First-principles data

Sc3NiC4 (space group Immm) by PW91 → density of states within about 0.2 eV of the Fermi energy 0.269 states/eV per atom
Sr2ZrRuO6 (space group I4/m) by optB86b-vdW → density of states within about 0.2 eV of the Fermi energy 0.268 states/eV per atom, electron spin polarization in an energy window around EF -92.12 %, largest atomic spin magnetic moment 1.385 Bohr magnetons